First-principles data

Formula	Symmetry	Case	Functional	Remark	Result
Sc2GaAlO6	R3	neutral vacant scandium site (Va_Sc) (site 1 of 2), 40-atom cell, chemical potentials of the pure elements	SevenNet-l3i5+D3(BJ) (machine-learned potential)	-	ΔE_f 11.9 eV
β-MoB2	R-3m	-	LDA	-	mean density of states in a window of roughly ±0.2 eV centred on E_F 0.304 states/eV per atom
ordered InSb0.5As0.5	P-4m2	-	PBEsol	-	volume 31 A^3/atom
InCuGa2O4	P-6m2	neutral copper on the gallium site (Cu_Ga), 32-atom cell, chemical potentials of the pure elements	MACE-MPA-0 (machine-learned potential)	-	ΔE_f 3.4 eV
Sn6Ge3Si5	Cm	-	r2SCAN+rVV10	doubtful: it includes the strain energy of another functional's geometry	formation energy from the elements 0.1 eV per atom
InGaPSb	P3m1	(11-20) surface, t_film = 8.4 Å	HSE06+D3(BJ)	-	ionization potential (IP) 5.3 eV
TaWMo	I4mm	neutral hydrogen interstitial (H_i), 27-atom supercell	PBE	-	mean density of states in a window of roughly ±0.4 eV centred on E_F 0.418 states/eV per atom
SnBiSbTe4	R3m	-	r2SCAN+rVV10	doubtful: it includes the strain energy of another functional's geometry	formation energy from the elements -0.2 eV per atom